| Formula | Symmetry | Case | experimental value | Theory | Remark | Result |
|---|---|---|---|---|---|---|
| CsC$_4$ | R$\bar{3}$m | - | - | r2SCAN+rVV10 | - | theoretical band-gap energy 0.00 eV |
| Tm$_6$ZnSb$_2$ | P$\bar{6}$2m | - | - | GGA-PBEsol | 4f moments left out; the magnetic order is undecided | total magnetic moment per atom 0.19 μB/atom |
| HfC(10$\bar{1}$0) surface | P6$_3$/mmc | - | HfC (phase not stated): mean surface energy 1.825 J/m² (1773 K, multiphase equilibrium) | r²SCAN | - | surface formation energy 2.53 J/m² |
| Cu$_5$Ge(001) surface | C2/m | - | - | the study of adsorption in HSE06+D4 (starting from r2SCAN's structures) | - | HSE06-D4 E$_{ad}$ of H 0.23 eV; E$_{ads}$ of CO (HSE06+D4) -0.48 eV; HSE06+D4 adsorption energy difference ΔE_H* − ΔE_CO* 0.70 eV |
| Tl$_{15}$Sr$_{16}$AuBr$_{32}$Cl$_{16}$ | P1 | - | - | r2SCAN+rVV10 | - | total magnetic moment per atom 0.00 μB/atom |
| Ni2Cd3Ge | Fd-3m | (100) surface | - | RPBE | on the Ni2Cd side of (100), C next to Ni, O to Cd and Ni | E$_a$(CO$_2$(g) dissociative adsorption, RPBE) 1.23 eV; E$_{TS}$ for CO$_2$ dissociation in RPBE 1.23 eV; RPBE dissociative adsorption energy of CO$_2$ (adjacent fragments) 0.45 eV |
| CaMgSnSiP$_4$(100) surface | Pc | - | - | r²SCAN | - | surface formation energy 0.69 J/m² |
| Li$_3$SiS(0001) surface | R$\bar{3}$m | - | - | r²SCAN | - | surface formation energy 0.35 J/m² |